{"compound": "Os₃Th₇", "space_group": "P6₃mc", "method": "r2SCAN meta-GGA", "interband ε2 (3 eV)": 16, "interband ε2 (5 eV)": 10}
{"compound": "TaNbCrMn", "space_group": "F-43m", "method": "r2SCAN meta-GGA", "interband ε2 (3 eV)": 28, "interband ε2 (5 eV)": 18}